r2SCAN+rVV10 predicts that KZr$_2$Se$_6$ (Immm) has a permittivity at 633 nm (ε1) of 4.8 and a permittivity at 633 nm (ε2) of 3.9.
r2SCAN+rVV10 predicts that Cs$_3$BS$_3$ (P2$_1$/c) has a nearest neighbours (B–S) of 1.83 Å, a nearest neighbours (Cs–B) of 3.34 Å and a nearest neighbours (Cs–S) of 3.41 Å.
r2SCAN+U predicts that K$_2$MnW$_3$O$_{12}$ (R$\bar{3}$m) has a formation energy of -2.19 eV/atom.
DFT-r2SCAN gives Ag$_9$In$_2$Ga (P4/mmm) a states at the Fermi level per eV per atom of its element (Ag 4d) of 0.053, a states at the Fermi level per eV per atom of its element (In 5s) of 0.13, a states at the Fermi level per eV per atom of its element (In 5p) of 0.59, a states at the Fermi level per eV per atom of its element (Ga 4s) of 0.11 and a states at the Fermi level per eV per atom of its element (Ga 4p) of 0.69.
DFT-r2SCAN gives ErMn$_2$ (P6$_3$/mmc) a formation energy of -0.11 eV/atom.
DFT-r2SCAN gives Mg8IrBi2 (C2/m, monoclinic) a states at the Fermi level per eV per atom of its element (Ir 5d) of 0.41, a states at the Fermi level per eV per atom of its element (Bi 6s) of 0.023 and a states at the Fermi level per eV per atom of its element (Bi 6p) of 0.11.
r2SCAN shifted to the HSE06 gap predicts that HgMnPoO$_6$ (P312) has a refractive index at long wavelengths of 2.55, an electronic permittivity of 6.48, a refractive index at 589 nm of 2.87, a birefringence at long wavelengths of 0.222, a birefringence at 589 nm of 0.304 and an onset of direct absorption at 1 per μm of 2.26 eV.
DFT-r2SCAN predicts that Y2AlGe (Amm2) (remark: metallic, and in good metals electrons carry most of the heat) has a bulk over shear modulus of 1.38, a longitudinal sound speed of 5.59 km/s, a transverse sound speed of 3.39 km/s, a mean sound speed of 3.75 km/s, a Debye temperature of 388 K and a minimum lattice thermal conductivity of 0.83 W/(m K).
r2SCAN+rVV10 predicts that AgIn12Bi6 (R-3) has a states at Fermi level with spin-orbit coupling of 0.42 per eV per atom.
DFT-r2SCAN gives Sr2Cu2ZnAl (Ibam) a mean Bader charge (Sr) of 1.23 e, a mean Bader charge (Cu) of -1.60 e, a mean Bader charge (Zn) of -0.18 e and a mean Bader charge (Al) of 0.91 e.
r2SCAN+U+rVV10 shifted to the HSE06 gap gives C$_{14}$H$_{18}$Co$_2$N$_2$O$_{14}$ (P$\bar{1}$) a refractive index at long wavelengths of 1.71, an electronic permittivity of 2.94, a refractive index at 589 nm of 1.75, a birefringence at long wavelengths of 0.140, a birefringence at 589 nm of 0.163 and a Abbe number of 26.
r2SCAN+rVV10 gives C$_{16}$H$_{22}$N$_{10}$O$_{10}$ (P$\bar{1}$) an elastic constant (C45) of 1.2 GPa, an elastic constant (C46) of 1.7 GPa and an elastic constant (C56) of -0.4 GPa.
DFT-r2SCAN gives the Mössbauer hyperfine parameters of 155Gd in monoclinic Gd$_2$W$_3$O$_{12}$ an isomer shift against a source in SmPd3 (Gd) of 0.58 mm/s, a quadrupole coupling (Gd) of -1.92 mm/s, a field gradient Vzz (Gd) of -4.36 ×10²¹ V/m² and a field gradient's asymmetry (Gd) of 0.38.
DFT-r2SCAN predicts that Ca$_4$PtAu$_3$ (Pmm2) has a shear modulus of 23.9 GPa, a Young's modulus of 62.8 GPa, a Poisson ratio of 0.32, a density of 7.99 g/cm³, a hydrostatic bulk modulus of 55.8 GPa and a universal anisotropy index of 0.40.
DFT-r2SCAN gives the Mössbauer hyperfine parameters of 151Eu in EuNi$_2$As$_2$ (I4/mmm) an isomer shift against EuF3 (Eu) of -9.2 mm/s, a quadrupole coupling (Eu) of -2.36 mm/s, a field gradient Vzz (Eu) of -1.88 ×10²¹ V/m² and a field gradient's asymmetry (Eu) of 0.00.
r2SCAN+rVV10 predicts that BaTe$_3$ (P$\bar{4}$2$_1$m) has a distance to the next valence band of 0.00 eV.